{"formula": "methylated amorphous SiO2 (a model of SiOCH), with 2.8 Si-CH3 and 1.4 OH per nm²", "case": "H2 adsorbed on a full inhibitor layer of hexamethyldisilazane (bound by SiMe3(NHSiMe3) + H* → SiC3H9* + SiC3H11N; 0.7 per nm²), 1.45 nm² cell, gas at 10 Pa", "xc": "transition-state theory on rev-vdW-DF2//r2SCAN+rVV10", "remark": "r2SCAN+rVV10 missed its lab check on layers' densities and losses; one patch of a glass that a learned potential made; the slab may have a lower form", "log10 θ_mol,eq (fractional, non-reactive) at 250 °C": -7.8}
{"formula": "clean ruthenium (0001) surface", "case": "tetrakis(dimethylamido)hafnium adsorbed on a full inhibitor layer of benzaldehyde (bound by benzaldehyde → C7H5O* + ½ H2; 2.5 per nm²), less one molecule per cell,, at a gas pressure of 10 Pa, in a 1.57 nm² simulation cell", "xc": "transition-state theory on optB88-vdW//r2SCAN+rVV10", "remark": "not checked against measurements; the inhibitors move aside, over an unknown barrier; with estimated vibrations", "log10 θ_mol,eq (fractional, non-reactive) at 250 °C": -8.9}
{"formula": "a-Si3N4 slab terminated by NH2 (4.3 nm⁻²) and NH (4.3 nm⁻²)", "case": "bis(cyclopentadienyl)ruthenium adsorbed, at a gas pressure of 10 Pa, in a 1.16 nm² simulation cell", "xc": "transition-state theory on r2SCAN+rVV10", "remark": "not checked against measurements; one patch of a glass that a learned potential made; the slab has a lower form", "log10 θ_mol,eq (fractional, non-reactive) at 250 °C": -5.6}
{"formula": "clean tungsten (110) surface", "case": "Mo(CO)6 adsorbed on a full inhibitor layer of benzotriazole (bound by benzotriazole → C6H5N3*; 2.0 per nm²), less one molecule per cell,, at a gas pressure of 10 Pa, in a 1.48 nm² simulation cell", "xc": "transition-state theory on r2SCAN+rVV10", "remark": "not checked against measurements; with estimated vibrations", "log10 θ_mol,eq (fractional, non-reactive) at 250 °C": -9.7}